DFT results

α-cristobalite SiO₂(101) with 4.9 single Si-OH groups per nm², reaction O-HfCl3* + H2O + H2O → O-HfCl2(OH)* + HCl + H2O (co-reactant's ligand exchange; following O-H* + HfCl4 → O-HfCl3* + HCl; the grafted Hf is bonded to one O and one OH of the surface), 1.63 nm² cell / transition-state theory on r2SCAN+rVV10 (remark: this method missed its lab check on barriers; a lower path may exist; the products lie above the transition state; the saddle may be that of another motion) / base-10 logarithm of the rate constant (s⁻¹) at 100 °C, with the adsorbed state as the initial state -3.7 / base-10 logarithm of the rate constant (s⁻¹) at 200 °C, with the adsorbed state as the initial state -0.2 / base-10 logarithm of the rate constant (s⁻¹) at 300 °C, with the adsorbed state as the initial state 2.1 / base-10 logarithm of the rate constant (s⁻¹) at 400 °C, with the adsorbed state as the initial state 3.7
Si(100)-(2×1) with OH-Si-Si-H dimers, all oriented the same way along the row, reaction O-H* + O-SiH2Cl* → (O)2SiH2* + HCl (later ligand exchange; following O-H* + SiH2Cl2 → O-SiH2Cl* + HCl; the grafted Si is bonded to one O of the surface), 1.18 nm² cell / transition-state theory on ωB97M-V//r2SCAN+rVV10 with a CCSD(T) cluster correction (remark: r2SCAN+rVV10 missed its lab check on barriers) / log10 of the rate coefficient for crossing the barrier, in s⁻¹, at 100 °C -3.9 / log10 of the rate coefficient for crossing the barrier, in s⁻¹, at 200 °C -0.7 / log10 of the rate coefficient for crossing the barrier, in s⁻¹, at 300 °C 1.4 / log10 of the rate coefficient for crossing the barrier, in s⁻¹, at 400 °C 2.8
otherwise Cl-covered Si(001)-2×1 with rebonded SB steps, reaction Br* + H* → HBr(g) (recombinative desorption) at two neighbouring rebonded atoms at a step's foot (Si-Br and Ge-H), 4.73 nm² cell / transition-state theory on HSE06-D3(BJ)//r2SCAN+rVV10 (remark: r2SCAN+rVV10 missed its lab check on barriers; the products lie above the transition state; the saddle may be that of another motion) / log10 of the rate coefficient for crossing the barrier, in s⁻¹, at 400 °C -3.3 / log10 of the rate coefficient for crossing the barrier, in s⁻¹, at 600 °C 0.7 / log10 of the rate coefficient for crossing the barrier, in s⁻¹, at 800 °C 3.2 / log10 of the rate coefficient for crossing the barrier, in s⁻¹, at 1000 °C 4.9